Calculated properties

1. SrLaAuGa (F-43m): SCAN average volume per atom 27.0 Å³ per atom
2. CaAl2S4 (I422): MACE-MPA-0+D3(BJ) (machine-learned potential) Voigt–Reuss–Hill shear modulus 27.40 GPa, Hill-averaged Young's modulus 68.71 GPa, c11 64.13 GPa, c12 36.83 GPa, c13 22.97 GPa, c33 137.2 GPa